* Mg2Zn2STe3 in Pmm2, +1% uniaxial strain along [100]: DFT-PBEsol (remark: doubtful) mean high-frequency relative permittivity 6.872, isotropically averaged refractive index n(λ → ∞) 2.621
* RuNbGe in P-6m2: rev-vdW-DF2 elastic Debye temperature θD 395.1 K
* MgYScPt2 in I-4m2, +0.5% biaxial strain in the (001) plane: DFT-HSE06 (remark: without LO-TO splitting) maximum zone-center phonon frequency (no LO-TO splitting) 342 cm^-1
* wurtzite silicon carbide, under biaxial strain of -1.5% in the (11-20) plane: HSE06+BSE refractive index at 589 nm including excitonic effects 2.715 [experimental value: unstrained SiC (2H, P63mc): refractive index 2.6686 (at 500 nm)]
* CsRb2Ir3S6 in Cm: mBJ calculated electronic band gap 1.98 eV
* ZnNa4P2 in R-3m: DFT-r2SCAN average volume per atom 24.8 Å^3/atom
* AuRb2F in R-3m: DFT (LDA) E_f -1.44 eV atom⁻¹
* VKOBr3Cl in P1, under biaxial strain of +0.75% in the (001) plane: DFT-PBEsol frequency of the lowest Γ-point optical mode (negative values denote imaginary frequencies) 52.47 cm^-1
* Al3CuAs2Se2 in P-4m2: DFT-r2SCAN frequency of the lowest Γ-point optical mode (negative values denote imaginary frequencies) 61.30 cm^-1, mean high-frequency relative permittivity 7.587, isotropically averaged refractive index n(λ → ∞) 2.755
* Sc4SbTe4 in C2/m: OFR2 (remark: doubtful: it includes the strain energy of another functional's geometry) E_f -1.28 eV atom⁻¹
* B7NSb6 in I-4m2: DFT-HSE06 average volume per atom 16.0 Å^3/atom
* Sn4Sc7Zr in I-42m: DFT-PBEsol DOS near EF (about ±0.4 eV) 0.903 states/eV per atom, G_Hill 36.93 GPa, Hill Young's modulus EH 95.20 GPa, C11 146.0 GPa, C12 20.88 GPa, C13 44.47 GPa
* SnHf2Mg in P4/mmm: PET-OMAD-S (machine-learned potential) average volume per atom 20.6 Å^3/atom
* RuTi2Ta2 in I4/mmm: r2SCAN-L DOS near EF (about ±0.2 eV) 1.269 states/eV per atom
* SrRhP in P-6m2: DFT-PBEsol calculated electronic band gap 0.00 eV
* CdPbC4N4S4 in C2: DFT-PBEsol electron effective mass 1.16 m_0